DFT results

P_Si close to the SiO2–Si3N4 interface, 0.9 Å into the amorphous SiO2 from interface 2, at a site bonded to 1 N + 3 O / HISS (remark: one site in one model; shallow levels aren't counted) / stable defect charge at E_F − E_V = 0, with E_V that of a-Si3N4 1 e / charge state of lowest formation energy at the conduction band minimum of amorphous Si3N4 -1 e